Computed values

CuPt(110) surface (P4/mmm), film thickness 3.9 Å by GGA-PBE -> surface energy 1.78 J/m2
Al5Cu2Ni2Pt(11-20) surface (P3m1), film thickness 4.0 Å by SevenNet-l3i5 (machine-learned potential) -> surface energy 1.35 J/m2
As2GaIn3Sb2(010) surface (Cm), film thickness 8.8 Å by PET-MAD-S 1.6 (machine-learned potential) -> surface energy 0.51 J/m2
CoFe(11-20) surface (P-6m2), film thickness 3.6 Å by GGA-PBEsol -> surface energy 2.70 J/m2
AlBN2(11-20) surface (P3m1), film thickness 7.1 Å by GGA-PBEsol -> surface energy 1.14 J/m2
LiBeAs (P4/nmm), (100) surface, 7.5 Å film by GGA-PBE -> surface energy 0.58 J/m2
Sr2PbO4-type Cd2O4Sn(010) surface, film thickness 5.0 Å by GGA-PBEsol -> surface energy 0.94 J/m2
AsNb2P(100) surface (Imm2), film thickness 8.5 Å by PET-OMAD-S (machine-learned potential) -> surface energy 2.51 J/m2
rutile SnO2 (P42/mnm), (001) surface, 4.8 Å film by PET-OMat-S+D3(BJ) (machine-learned potential) -> surface energy 2.20 J/m2
rock-salt CaSe (Fm-3m), (110) surface, 12.5 Å film by r²SCAN -> surface energy 0.90 J/m2
MnFeNi2 (Pmmm), (110) surface, 8.0 Å film by GGA-PBEsol (remark: not the ground state) -> surface energy 2.47 J/m2
CN2Zr3(001) surface (I4/mmm), film thickness 7.0 Å by GGA-PBE -> surface energy 1.19 J/m2
As6GaIn5(010) surface (Cm), film thickness 19.5 Å by r²SCAN (remark: doubtful: it includes the strain energy of another functional's geometry) -> surface energy 0.58 J/m2
OsPt4(10-11) surface (R-3m), film thickness 4.8 Å by r²SCAN (remark: doubtful: it includes the strain energy of another functional's geometry) -> surface energy 1.98 J/m2
tetragonal F2Mg(110) surface, film thickness 13.1 Å by GGA-PBEsol -> surface energy 0.65 J/m2
LiAlO2 (P41212), (001) surface, 4.7 Å film by LAK (remark: doubtful: it includes the strain energy of another functional's geometry) -> surface energy 1.87 J/m2